Calculations on aqueous [TiF2(H2O)4]⁺ (octahedral, doublet) with B3LYP-D4/C-PCM with 12 explicit outer waters yield an average Ti–F bond length of 1.916 Å, a mean bond length ⟨Ti–O_w⟩ of 2.119 Å, a n_HB donated to outer-shell waters of 8 and a hydrogen-bond number N_HB (donor: outer waters, acceptor: solute) of 3.
With B3LYP-D4/C-PCM with 12 explicit outer waters, we obtain for [TiF2(OH)3(H2O)]⁻ in aqueous solution (six-coordinate octahedral, total spin 0) an average Ti–F bond length of 1.961 Å, a d_avg(Ti–OH) of 1.860 Å, a mean bond length ⟨Ti–O_w⟩ of 2.506 Å, a n_HB donated to outer-shell waters of 5 and a hydrogen-bond number N_HB (donor: outer waters, acceptor: solute) of 8.
Calculations on aqueous [TiF4(H2O)2]⁻ (octahedral, doublet) with B3LYP-D4/C-PCM with 12 explicit outer waters yield an average Ti–F bond length of 1.950 Å, a mean bond length ⟨Ti–O_w⟩ of 2.199 Å, a n_HB donated to outer-shell waters of 4 and a hydrogen-bond number N_HB (donor: outer waters, acceptor: solute) of 6.